Computed values

SrLuPt₂Ga₂ [P-3m1, No. 164] by hybrid DFT (HSE06) -> calculated electronic band gap 0.0 eV
Mg₂HfZrN₄ [P2/m, No. 10], biaxially strained by +2.4% in the (010) plane by AM05 -> calculated electronic band gap 1.0 eV
PtFe₃ [R-3m, No. 166] by HSE12s -> calculated electronic band gap 0.0 eV
ferroelectric lithium niobate by DD-RSH-CAM -> calculated electronic band gap 6.1 eV [experiment: band gap = 4.0 eV (approximate)]
LaPtSbO₆ [P312, No. 149], biaxially strained by +1.6% in the (0001) plane by DFT (LDA) -> calculated electronic band gap 2.4 eV
CdGaAlSTeSe₂ [P1, No. 1] by HSEsol -> calculated electronic band gap 2.5 eV
Ba₃Sc₄O₉ [R-3, No. 148], +4.5% biaxial (11-20) strain at constant perpendicular cell length by SOGGA -> calculated electronic band gap 3.2 eV
YZrN₂ [C2/m, No. 12] by WC -> calculated electronic band gap 0.0 eV
Ir2Cd3 [P-3m1] by vdW-DF-C09 -> calculated electronic band gap 0.0 eV
manganese(II) oxide [Cmc2₁, No. 36] by HSE12s (remark: doubtful: it relaxed to a cell whose proportions differ from the given one's by over 8%) -> calculated electronic band gap 2.4 eV [experiment: MnO (Fm-3m): band gap = 3.6 eV (298 K)]
ScTiW₄ [F-43m, No. 216] by BEEF-vdW -> calculated electronic band gap 0.0 eV
Sc₅Ga₃N₈ [P4mm, No. 99] by DFT (PBEsol) -> calculated electronic band gap 0.3 eV
Ti4Bi2Sb5As [Amm2], -2.4% biaxial strain in the (010) plane by DFT (r2SCAN) -> calculated electronic band gap 0.0 eV
In₂GaAsSb₂ [P-4m2, No. 115], P = 6 GPa by DFT (r2SCAN) -> calculated electronic band gap 0.4 eV
Na₂LiRhCl₆ [R3, No. 146], uniaxial strain ∥ [0001]: +1.6% by DFT (PBEsol) -> calculated electronic band gap 2.0 eV
LiIn₂AlCl₆ [Fm-3m, No. 225] by DFT (PBEsol) -> calculated electronic band gap 3.2 eV